At the LAK level, Sc$_{2}$TiAs$_{3}$ (I4/mmm) (remark: doubtful: it includes the strain energy of another functional's geometry) shows a formation enthalpy of -1.17 eV/atom. At the PET-MAD-S 1.6 (machine-learned potential) level, TaW$_{7}$ (C2/m) shows a formation enthalpy of -0.04 eV/atom. At the HSE06 hybrid DFT level, LaAlGa$_{2}$O$_{6}$ (R$\bar{3}$) (remark: doubtful: it includes the strain energy of another functional's geometry) shows a formation enthalpy of -2.67 eV/atom. At the r2SCAN meta-GGA level, InGa$_{3}$P$_{4}$ (P$\bar{4}$m2) shows a formation enthalpy of -0.46 eV/atom. According to r2SCAN+rVV10, Pt$_{5}$SSe$_{4}$Te$_{5}$ (P3m1) has a formation enthalpy of -0.41 eV/atom. According to PET-OMAD-S (machine-learned potential), BeHgZn2Te4 (R3m) has a formation enthalpy of -0.28 eV/atom. Experiment gives ZnAl2O4 (cubic, Fd-3m) a formation enthalpy of -2067 kJ/mol. According to MS-PBEl, zinc aluminate (P$\bar{4}$2m) has a formation enthalpy of -2.42 eV/atom. At the MACE-MPA-0 (machine-learned potential) level, Mg2CuAlTe4 (I-42m) shows a formation enthalpy of -0.62 eV/atom. At the PET-OMat-S (machine-learned potential) level, NaInS$_{2}$ (I$\bar{4}$2d) shows a formation enthalpy of -0.88 eV/atom. According to r2SCAN-L, Sr$_{2}$Au$_{4}$AgSn$_{3}$ (P$\bar{4}$m2) (remark: doubtful: it includes the strain energy of another functional's geometry) has a formation enthalpy of -0.48 eV/atom. At the DFT (PBEsol) level, NbWIrCu (Pmm2) shows a formation enthalpy of -0.12 eV/atom. At the BEEF-vdW level, TiPtSe4 (P-3m1) (remark: doubtful: it includes the strain energy of another functional's geometry) shows a formation enthalpy of -0.69 eV/atom.